Simulation summary

According to DFT (r2SCAN), the (010) surface of HfTiO4 in Cmmm (ending in O over HfTiO2) has an onset of empty surface states below the bulk CB edge of 0.13 eV and a scalar surface stress ½ Tr f (positive if tensile) of 1.5 N/m.

At the hybrid DFT (HSE06) level, silver-site cadmium (Cd_Ag) in KAg5S3 in P-62c (Wyck. 6h, x/a = 0.36, y/b = 0.36, z/c = 0.25) shows a transition level ε(0/+1) measured from the VBM of 1.18 eV and a transition level ε(0/+1) measured down from the CBM of 0.03 eV.

According to hybrid DFT (HSE06), the (01-11) surface of Sr3MnSn2O9 in P-3m1 (ending in Sr3O3 over MnSn2O6, from the bulk band edges) has a VBM depth below vacuum of 5.1 eV.

According to r2SCAN with HSE06 band edges, phosphorus-site germanium (Ge_P) in BaP8 in P-1 (2i site, fractional coordinates 0.1, 0.73, 0.96, growth regime where this defect forms most readily) has a formation energy (charge +1, Fermi level at VBM) of 0.72 eV, a formation energy (charge 0, Fermi level at VBM) of 0.93 eV and a formation energy (charge -1, Fermi level at VBM) of 1.36 eV.

At the DFT (r2SCAN) level, the (110) surface of CuB2S4O16 in P-1 (ending in O over O, SO (out of SO2), O (out of SO2), O, B, S and 2 O) shows an outward relaxation of surface O atoms relative to the slab center of -0.21 Å.

At the r2SCAN with HSE06 band edges level, In vacancy in RbIn5S8 in C2/m (site 4i at 0.15 0 0.42) (remark: further charges may be stable) shows a transition level ε(+1/+3) measured from the VBM of 0.81 eV, a transition level ε(+1/+3) measured down from the CBM of 1.52 eV, a transition level ε(-3/+1) measured from the VBM of 1.44 eV and a transition level ε(-3/+1) measured down from the CBM of 0.89 eV.

According to r2SCAN+rVV10, a neutral zinc vacancy (V_Zn) in defect chalcopyrite zinc aluminum telluride (Zn-rich) has a formation energy E_f of 2.6 eV.

At the DFT (r2SCAN) level, the (112) surface of La2Pd4GaSi3 in P-4m2 (ending in PdSi over La2Pd2GaSi) shows an outward relaxation of surface Pd atoms relative to the slab center of -0.33 Å and an outward relaxation of surface Si atoms relative to the slab center of -0.29 Å.

According to r2SCAN with HSE06 band edges, La2Zn2O5 in Pnma has a p-type doping limit above the VBM of 0.04 eV and an E_C − E_F at the n-type dopability limit of 1.10 eV.

At the hybrid DFT (HSE06) level, a (331)-oriented surface of α-lithium oxide (Li-terminated, with O beneath, from the bulk band edges) shows a VBM depth below vacuum of 5.5 eV.

According to DFT (r2SCAN), a (101)-oriented surface of LaMnNiGe2 in I-4m2 (terminated by a half layer of La, with Mn beneath) has a work function φ of 2.8 eV.

According to DFT (r2SCAN), a (001)-oriented surface of Sr2PdCuGa4 in Amm2 (Sr-terminated, with 2 Ga and Pd beneath) has a work function φ of 2.1 eV.

At the r2SCAN+rVV10 with HSE06 band edges level, a molybdenum self-interstitial (Mo_i) in 3R-molybdenum diselenide (Δμ at the growth limit of lowest defect ΔH_f) shows an energy of defect formation with the Fermi level at the gap centre of 3.54 eV.

According to r2SCAN+rVV10, a (010)-oriented surface of BaIn2Se4 in Fddd (Se-terminated, with 2 Ba beneath, from the bulk band edges) has a VBM depth below vacuum of 5.1 eV.

At the DFT (r2SCAN) level, a (111)-oriented surface of Nb6RuPd in Pm-3 (Pd-terminated, with 3 Nb beneath and, on the other side, terminated by 3 Nb, with Ru beneath) shows an average surface formation energy of 2.65 J/m2 and an azimuthally averaged mean surface stress (tensile > 0) of 3.3 N/m.

According to r2SCAN with HSE06 band edges, interstitial hydrogen (H_i) in Y3ScO6 in R-3 (Δμ at the growth limit of lowest defect ΔH_f) (remark: further charges may be stable) has an energy of defect formation with the Fermi level at the gap centre of 1.24 eV.

At the r2SCAN+rVV10 with HSE06 band edges level, a sulfur self-interstitial (S_i) in Ga2TeS2 in I41md shows a transition level ε(0/+1) measured from the VBM of 0.40 eV, a transition level ε(0/+1) measured down from the CBM of 2.62 eV, a transition level ε(-2/0) measured from the VBM of 2.48 eV and a transition level ε(-2/0) measured down from the CBM of 0.54 eV.

According to DFT (r2SCAN), a (10-11)-oriented surface of CrNb3S6 in P6322 (Nb-terminated, with S, S, Nb, S and Cr beneath and, on the other side, S-terminated, with S, Nb, S, S, Nb, S, S, Nb, S and Cr beneath) has an average surface formation energy of 1.50 J/m2 and an azimuthally averaged mean surface stress (tensile > 0) of 0.6 N/m.

At the r2SCAN with HSE06 band edges level, a scandium self-interstitial (Sc_i) in Y2ScN3 in P-3m1 (remark: further charges may be stable) shows a transition level ε(+2/+3) measured from the VBM of 0.98 eV, a transition level ε(+2/+3) measured down from the CBM of 0.01 eV, a transition level ε(+1/+2) measured from the VBM of 0.99 eV, a transition level ε(+1/+2) measured down from the CBM of 0.00 eV, a transition level ε(0/+1) measured from the VBM of 0.99 eV and a transition level ε(0/+1) measured down from the CBM of 0.00 eV.

At the r2SCAN with HSE06 band edges level, F on Se's site in Ag2Ga2SeS3 in C2 (in the growth that favours it most) shows a formation energy (charge +1, Fermi level at VBM) of 0.18 eV and a formation energy (charge -1, Fermi level at VBM) of 3.30 eV.

At the hybrid DFT (HSE06) level, an aluminum vacancy neighboring aluminum-site germanium (V_Al–Ge_Al) in alpha-alumina in R-3c (remark: Ge_Al–v_Al can rearrange into a lower defect; another spin is within 0.1 eV) shows a μ_spin(q = +1) of 1 Bohr magnetons and a μ_spin(q = 0) of 2 Bohr magnetons.

According to DFT (r2SCAN), a (11-20)-oriented surface of Sr2BiIrO6 in R-3 (O-terminated, with O and O beneath, from the bulk band edges) has a VBM depth below vacuum of 4.5 eV.

At the DFT (r2SCAN) level, P on Si's site next to interstitial H in HfSiO4 in I41/amd (remark: the host may rearrange around P_Si–H_i(-6); some electrons of P_Si–H_i(-6) may be the host's own; P_Si–H_i(-6) may not be converged; some electrons of P_Si(-5) may be the host's own; P_Si(-5) may not be converged) shows a binding energy of the complex (positive means attraction) for (P_Si-H_i)′′′′′′ formed from P_Si′′′′′ + H_i′ of -0.15 eV.

According to hybrid DFT (HSE06), a (112)-oriented surface of CuNiCr2O8 in C2/m (O-terminated, with 2 O beneath, from the bulk band edges) has an electron affinity of 5.8 eV.

According to r2SCAN with HSE06 band edges, a silver vacancy (V_Ag) in AgAuF4 (silver tetrafluoroaurate) in I4/mcm (Δμ at the growth limit of lowest defect ΔH_f) (remark: further charges may be stable) has a formation energy (charge 0, Fermi level at VBM) of 0.37 eV and a formation energy (charge -1, Fermi level at VBM) of 1.05 eV.

According to DFT (r2SCAN), a random mixed crystal of IrSb2.25As0.75 in Im-3 has an enthalpy of formation of -0.4 eV/atom.

According to DFT (r2SCAN), the (110) surface of Nb2Pd3S8 in Pbam (ending in Pd over S, S and Nb, from the bulk band edges) has a VBM depth below vacuum of 5.7 eV.

At the r2SCAN+rVV10 level, a random mixed crystal of Ca1.875Sr1.125SiO in Pnma (remark: The cell didn't keep the structure that is given, since the atoms of one kind of site moved 0.30 Å together, so its values are those of a distorted form) shows an average length of the strontium–oxygen bonds in this structure of 2.50 Å and an average length of the calcium–oxygen bonds in this structure of 2.38 Å.

According to DFT (r2SCAN), a (111)-oriented surface of Ni4N (tetranickel nitride) in Pm-3m (terminated by a half layer of N, with 4 Ni beneath) has a work function φ of 5.2 eV.

At the r2SCAN+rVV10 level, TaVTe3 in C2/m shows a shortest interatomic distance between layers of 3.87 Å.

According to hybrid DFT (HSE06), a magnesium vacancy (V_Mg) in CuMg2InS4 in I-42m (remark: further charges may be stable) has a transition level ε(0/+1) measured from the VBM of 0.03 eV, a transition level ε(0/+1) measured down from the CBM of 2.37 eV, a transition level ε(-1/0) measured from the VBM of 0.61 eV, a transition level ε(-1/0) measured down from the CBM of 1.79 eV, a transition level ε(-2/-1) measured from the VBM of 1.10 eV and a transition level ε(-2/-1) measured down from the CBM of 1.30 eV.

At the r2SCAN+rVV10 with HSE06 band edges level, bismuth-site tin (Sn_Bi) in Bi6WO12 in R-3 (Δμ at the growth limit of lowest defect ΔH_f) shows an energy of defect formation with the Fermi level at the gap centre of 1.08 eV.